An O atom (bonded to 2 In and 1 Zn; 2.77 Å from the defect) at an O vacancy holding two H (charge 0; as two H on metals; the missing O was bonded to 1 In, 1 Ga and 1 Zn; nearest metals Ga at 1.7 Å, Zn at 1.8 Å, In at 2.7 Å, Zn at 2.8 Å and In at 3.5 Å) in underdense amorphous InGaZnO4 of density 5.24 g/cm³ was studied in LAK on r2SCAN geometries (remark: such values missed their lab check; a learned potential made the glass; the sign means little, as η is near 1), where its nuclear quadrupole coupling constant C_Q of ¹⁷O equals -5.33 MHz.